Crystal  Case  Method  Remark  Result
CH3CH(CH3)OH* → CH3CH(CH2)OH* + H* on ethylbenzene-precovered Mo(110) (1.7 molecules/nm²)  1.75 nm² cell, PhEt: ethylbenzene  optB88-vdW//rev-vdW-DF2  the same calculation in rev-vdW-DF2 missed its lab check on clean surfaces' barriers; the search may have missed a lower arrangement of the layer  activation barrier from the adsorbed reactant 0.85 eV
the second intermediate in the aqueous cleavage of the Si-As bond of SiF3-AsH2 (a cluster model of arsenic-doped silicon) by F⁻  3 further explicit waters, etchant at 1 mol/L, associative path; at this point: adduct  B3LYP-D4/C-PCM  -  Si-As distance (bond to the leaving group) 2.467 Å; Si-O distance (new bond) 1.977 Å; angle between the new bond and the bond to the leaving group 91 degrees